1. YP12I3 (space group P-1): r2SCAN+rVV10 cell volume per atom 25 Å³ per atom
2. CaFeZnAs2 (space group P21/c): r2SCAN conduction-band effective mass 1.20 m_e
3. MnGa2Se4 (space group I-4): r2SCAN+rVV10 conduction-band effective mass 0.64 m_e
4. Ca3GaN (space group Pm-3m): r2SCAN cell volume per atom 23 Å³ per atom
5. TaFe2 (space group Fd-3m): r2SCAN mass density 12.07 g/cm3, energy relative to the most stable decomposition products -6 meV per atom, atomization energy per atom 5.84 eV per atom, electronic DOS g(EF) 1.00 per eV per atom
6. ScIn2GaCl6 (space group Fm-3m): r2SCAN+rVV10, averaged at 300 K average hole effective mass 0.64 m_e
7. Nb6GaTe(110) (space group Pm-3): PBEsol surface formation energy 2.1 J/m^2
8. YCuCl4 (space group I41/a): r2SCAN+D4 cell volume per atom 22 Å³ per atom
9. KReO4(CO2) (space group I-4): r2SCAN mass density 2.47 g/cm3, energy relative to the most stable decomposition products 61 meV per atom, atomization energy per atom 5.39 eV per atom
10. PtO2 (space group Pnma): HSE06 calculated Eg (direct) 2.48 eV
11. Ti4C2H3 (space group P3m1): r2SCAN cell volume per atom 9 Å³ per atom
12. strontium subnitride (Sr2N) (space group R-3m): r2SCAN plasma energy (minimum over polarisation directions) 1.05 eV, fraction of incident solar radiation absorbed by a flat surface 70 %, plasmonic FOM (−Re ε/Im ε) at 633 nm 0.00, reflectance R at λ = 633 nm 21 %, luminous transmittance in daylight (10 nm film) 62 %
13. Na2Be(N3)N (space group Aea2): r2SCAN (remark: without LO-TO splitting) highest phonon wavenumber at q = 0 (without LO–TO splitting) 2152 cm⁻¹
14. CuHgSBr (space group Pmc21): r2SCAN+D4 electron DOS mass 0.29 m_e, smallest vertical gap to the next band up among states near the conduction band edge 0.66 eV, electron effective mass in the lightest direction 0.23 m_e, electron effective mass in the heaviest direction 0.43 m_e, CB to CB+1 separation ΔE at the CBM k-point 0.77 eV, hole density-of-states effective mass 3.49 m_e
15. NaSn2(AsO4)3 (space group R-3): r2SCAN+rVV10 mass density 4.45 g/cm3, energy relative to the most stable decomposition products 0 meV per atom, atomization energy per atom 4.49 eV per atom
16. Na2SrCdSb2 (space group Pmc21): r2SCAN formation energy -0.8 eV per atom